Computed values

Within r2SCAN meta-GGA, a single Be ↔ Zn site swap in BeZn4S5 [I-4m2] (charge: 0) is found to have an energy required to interchange two atoms on nearby lattice sites of -0.17 eV.
SnAlZn2Rh4(100) surface [P4/mmm] (Rh2ZnAl-terminated, with Rh2ZnSn beneath and, on the other side, Rh2ZnSn-terminated, with Rh2ZnAl beneath) was studied in r2SCAN meta-GGA, where its avg. surface energy γs equals 1.76 J/m2 and its tensile surface stress averaged over both faces and all in-plane directions equals 2.9 N/m.
α-uranium oxide tetrafluoride(10-10) surface (terminated by half a plane of F, with 2 O beneath, from the bulk band edges) was studied in HSE06 hybrid DFT, where its VBM depth below vacuum equals 11.56 eV.
Within r2SCAN meta-GGA, CmPt2(111) surface [Fd-3m] (Cm-terminated, with Pt beneath and, on the other side, terminated by 3 Pt, with Cm beneath) is found to have an avg. surface energy γs of 1.71 J/m2 and a tensile surface stress averaged over both faces and all in-plane directions of 1.4 N/m.
ordered Sr0.5Ca0.5O2(001) surface [C2/m] (O-terminated, with Sr beneath, from the bulk band edges) was studied in r2SCAN meta-GGA, where its electron affinity equals 1.41 eV.
antiperovskite InTi3N(100) surface (Ti2N-terminated, with TiIn beneath) was studied in r2SCAN meta-GGA, where its WF equals 3.59 eV.
Within HSE06 hybrid DFT, an I vacancy defect in niobium tetraiodide [Cmc21] (on the 8b lattice site at 0.24, 0.24, 0.84) is found to have a (+1/0) defect level above the top of the valence band of 0.63 eV and a (+1/0) defect level below the bottom of the conduction band of 0.38 eV.
As on Al's site in Sr3AlAs3 [Cmce] was studied in r2SCAN+rVV10 with HSE06 band edges, where its (+2/+1) defect level above the top of the valence band equals 0.33 eV, its (+2/+1) defect level below the bottom of the conduction band equals 1.25 eV, its (+1/0) defect level above the top of the valence band equals 0.61 eV, its (+1/0) defect level below the bottom of the conduction band equals 0.97 eV, its (0/-1) defect level above the top of the valence band equals 1.22 eV and its (0/-1) defect level below the bottom of the conduction band equals 0.36 eV.
Within r2SCAN with HSE06 band edges, a Tm vacancy defect in pyrochlore thulium titanate (remark: further charges may be stable) is found to have a number of unpaired non-4f electrons (q = +3) of 0.00, a number of unpaired non-4f electrons (q = +2) of 1 and a number of unpaired non-4f electrons (q = -3) of 0.00.
Within r2SCAN meta-GGA, a pair made of Si replacing Ge and Si replacing Ge in rutile germanium oxide [P42/mnm] is found to have a pair binding energy for (Si_Ge–Si_Ge)^{×} formed from Si_Ge^{×} + Si_Ge^{×} (positive means attraction) of -0.03 eV.
Interstitial Sm in Sm2O2(CN2) [P-3m1] was studied in r2SCAN with HSE06 band edges (remark: further charges may be stable), where its number of unpaired non-4f electrons (q = +3) equals 0.00, its number of unpaired non-4f electrons (q = +2) equals 1, its number of unpaired non-4f electrons (q = +1) equals 0.00, its number of unpaired non-4f electrons (q = 0) equals 1, its number of unpaired non-4f electrons (q = -1) equals 0.00 and its number of unpaired non-4f electrons (q = -3) equals 0.00.
Within r2SCAN with HSE06 band edges, an In-on-Y antisite in InMgYS4 [Imma] (at the chemical potential limit most favorable to the defect) is found to have a defect formation energy E^f for a mid-gap Fermi level of -0.03 eV.
Within r2SCAN meta-GGA, the (0001) surface of Gd6BiO12 [R-3] (ending in 3 O over 3 O and 3 Gd) is found to have a sphere-integrated magnetic moment of the topmost gadolinium atoms of 6.80 μB.
Within r2SCAN with HSE06 band edges, a Cs vacancy defect in LiCsCN2 [P2/c] (remark: further charges may be stable) is found to have a number of unpaired electrons (q = 0) of 1 and a number of unpaired electrons (q = -1) of 0.00.
Within r2SCAN+rVV10 with HSE06 band edges, Cl replacing S in Ba3Sb2S7 [C2/c] (8f site, fractional coordinates 0.25, 0.1, 0.63) (remark: further charges may be stable) is found to have a (+1/-1) defect level above the top of the valence band of 1.11 eV and a (+1/-1) defect level below the bottom of the conduction band of 1.68 eV.
The (11-1) surface of PbBiO(AsO4) [C2/m] (ending in Pb over O, from the bulk band edges) was studied in HSE06 hybrid DFT, where its electron affinity equals 1.88 eV.